{"compound": "clean molybdenum (110) surface", "system": "ordered monolayer of the phosphonic acid C12H11O3P (R-PO(OH)2 → RPO3H* + ½ H2, R = biphenyl-4-yl), 4.09 molecules per nm², 2 per cell", "method": "BEEF-vdW on rev-vdW-DF2 geometries", "remark": "not checked against measurements", "reaction energy per molecule (from the uncoated surface and the gas, negative if favourable) [eV]": -2.77, "work function of the uncoated surface [eV]": 4.80}
{"compound": "bare α-Al2O3(0001)", "system": "ordered monolayer of the alcohol C18H38O (R-OH → RO* + H*, R = octadecyl, H* on a surface anion), 2.56 molecules per nm², 1 per cell", "method": "optB88-vdW on rev-vdW-DF2 geometries", "remark": "not checked against measurements", "reaction energy per molecule (from the uncoated surface and the gas, negative if favourable) [eV]": -3.83}
{"compound": "bare Cu(111)", "system": "ordered monolayer of the sulfonic acid C4H10O3S (R-SO3H → RSO3* + ½ H2, R = butyl), 5.21 molecules per nm², 2 per cell", "method": "rev-vdW-DF2", "remark": "not checked against measurements", "reaction energy per molecule (from the uncoated surface and the gas, negative if favourable) [eV]": -1.15, "reaction energy per area (from the uncoated surface and the gas, negative if favourable) [eV/nm²]": -6.0, "work function of the uncoated surface [eV]": 5.07}
{"compound": "clean tungsten (110) surface", "system": "ordered monolayer of the thiol C11H22S (R-SH → RS* + ½ H2, R = undec-10-enyl), 4.72 molecules per nm², 1 per cell", "method": "BEEF-vdW on rev-vdW-DF2 geometries", "remark": "not checked against measurements", "reaction energy per molecule (from the uncoated surface and the gas, negative if favourable) [eV]": -2.78, "work function of the uncoated surface [eV]": 5.07}